## cesium fluorosulfate (CsSO₃F) in No. 14, (001) facet, outermost layer OF, subsurface 2 O
r2SCAN results
surface energy σ: 0.1 J m⁻²

## Ba₅Si₃ in No. 130, (100) facet, outermost layer Ba, subsurface Ba and Si
r2SCAN results
surface energy σ: 0.7 J m⁻²

## ZnSn₂O₅ in No. 63, (100) facet, outermost layer ZnSn₂O₅, subsurface ZnSn₂O₅
r2SCAN results
surface energy σ: 1.0 J m⁻²

## ZrV2O7 in Pa-3, (100) surface, ending in O over V
r2SCAN results
surface energy σ: 0.5 J m⁻²

## terbium niobate (TbNbO₄) in No. 15, (010) facet, outermost layer 2 O, subsurface Tb
r2SCAN results
surface energy σ: 0.8 J m⁻²

## AlTa₂O₆ in No. 136, (001) facet, outermost layer a half-occupied layer of AlO₂, subsurface TaO₂
r2SCAN results
surface energy σ: 1.6 J m⁻²

## Sc3Mg3Rh2 in P-62m, (10-10) surface, ending in half a plane of ScMg over Mg
r2SCAN results
surface energy σ: 1.1 J m⁻²

## Al4CON2 in I-42m, (101) surface, ending in half a plane of O over Al
r2SCAN results
surface energy σ: 2.8 J m⁻²

## BaSb₂ in No. 11, (001) facet, outermost layer Sb, subsurface Ba
r²SCAN+rVV10 results
surface energy σ: 0.8 J m⁻²

## Ba₂BS₆ in No. 14, (001) facet, outermost layer Ba, subsurface S and S
r²SCAN+rVV10 results
surface energy σ: 0.5 J m⁻²

## ScVPt₂Sn₂ in No. 31, (010) facet, outermost layer VPtSn, subsurface Pt
r2SCAN results
surface energy σ: 1.4 J m⁻²

## ErAl2Ge2 in P-3m1, (0001) surface, ending in Al over Ge
r2SCAN results
surface energy σ: 0.8 J m⁻²